Calculated properties

Task: estimate the HSE06 result for the (100) surface of Rb2CdF2Cl2 in I4/mmm (11.4 Å film).
Answer: average distance from each atom to its closest neighbor 2.544 Å, distance between the top and bottom atomic planes of the slab 9.700 Å and minimum distance between any two atoms 2.234 Å

Q: What does HSE06 give for orthorhombic HgZn2S3(100) surface in Imm2, orthorhombic (7.8 Å thick film)?
A: The average distance from each atom to its closest neighbor is 2.323 Å, the distance between the top and bottom atomic planes of the slab is 6.357 Å and the minimum distance between any two atoms is 2.267 Å.

Task: estimate the r²SCAN result for orthorhombic Ti3Ni(001) surface in Cmcm, orthorhombic (4.1 Å thick film).
Answer: average distance from each atom to its closest neighbor 2.365 Å, distance between the top and bottom atomic planes of the slab 1.902 Å and minimum distance between any two atoms 2.304 Å

Q: What does r²SCAN give for tetragonal MgPt5Al2(100) surface in I4/mmm, tetragonal (10.0 Å thick film)?
A: The average distance from each atom to its closest neighbor is 2.571 Å, the distance between the top and bottom atomic planes of the slab is 8.477 Å and the minimum distance between any two atoms is 2.446 Å.

Q: What does r²SCAN give for rhombohedral NiAuSn6(10-10) surface in R-3, rhombohedral (3.7 Å thick film)?
A: The average distance from each atom to its closest neighbor is 2.618 Å, the distance between the top and bottom atomic planes of the slab is 2.819 Å and the minimum distance between any two atoms is 2.485 Å.

Q: What does r2SCAN+D3(BJ) give for a sheet of Ta2BSe2 in R-3m (2 layers)?
A: The average distance from each atom to its closest neighbor is 2.418 Å, the out-of-plane distance between the outermost atoms is 14.90 Å and the mean interlayer spacing ⟨d⟩ is 9.003 Å.

Q: What does r²SCAN give for the (11-20) surface of Sc2SnN in P63/mmc (8.2 Å film)?
A: The average distance from each atom to its closest neighbor is 2.349 Å, the distance between the top and bottom atomic planes of the slab is 6.765 Å and the minimum distance between any two atoms is 2.058 Å.

Task: estimate the r²SCAN result for tetragonal BaNbRhAs2(100) surface in I-4m2, tetragonal (10.2 Å thick film).
Answer: average distance from each atom to its closest neighbor 2.676 Å, distance between the top and bottom atomic planes of the slab 8.358 Å and minimum distance between any two atoms 2.419 Å

Q: What does PBEsol give for a (110) film of Sn (about 8 Å thick, with Bi for the outermost Sn)?
A: The average distance from each atom to its closest neighbor is 3.029 Å, the out-of-plane distance between the outermost atoms is 7.465 Å and the separation between a replacement atom and the closest atom in the rest of the thin film is 3.034 Å.

Task: estimate the r²SCAN result for monoclinic Hf2IrPd(001) surface in C2/m, monoclinic (6.6 Å thick film).
Answer: average distance from each atom to its closest neighbor 2.690 Å, distance between the top and bottom atomic planes of the slab 6.038 Å and minimum distance between any two atoms 2.648 Å

Q: What does r²SCAN give for cubic La2NiGa6(110) surface in Fm-3m, cubic (9.4 Å thick film)?
A: The average distance from each atom to its closest neighbor is 2.603 Å, the distance between the top and bottom atomic planes of the slab is 8.798 Å and the minimum distance between any two atoms is 2.291 Å.

Q: What does HSE06 give for trigonal CsCdTlCl6(11-20) surface in P312, trigonal (13.6 Å thick film)?
A: The average distance from each atom to its closest neighbor is 2.639 Å, the distance between the top and bottom atomic planes of the slab is 13.27 Å and the minimum distance between any two atoms is 2.388 Å.

Q: What does r²SCAN give for the (110) surface of Zr4ZnIn in C2/m (14.5 Å film)?
A: The average distance from each atom to its closest neighbor is 2.895 Å, the distance between the top and bottom atomic planes of the slab is 12.27 Å and the minimum distance between any two atoms is 2.822 Å.

Task: estimate the PBEsol result for a (110)-oriented slab of TiV2Mo (t ≈ 9 Å, outermost Ti atoms replaced with Zr).
Answer: average distance from each atom to its closest neighbor 2.545 Å, out-of-plane distance between the outermost atoms 7.128 Å and separation between a replacement atom and the closest atom in the rest of the thin film 2.742 Å

Task: estimate the rVV10 result for a sheet of DySBr in Pmmn (1 layer).
Answer: average distance from each atom to its closest neighbor 2.772 Å, out-of-plane distance between the outermost atoms 6.302 Å, lattice parameter a 4.068 Å and length of lattice vector b 5.394 Å

Task: estimate the r²SCAN result for the (101) surface of La2NiAl4Ge2 in I4/mmm (8.3 Å film).
Answer: average distance from each atom to its closest neighbor 2.630 Å, distance between the top and bottom atomic planes of the slab 7.298 Å and minimum distance between any two atoms 2.350 Å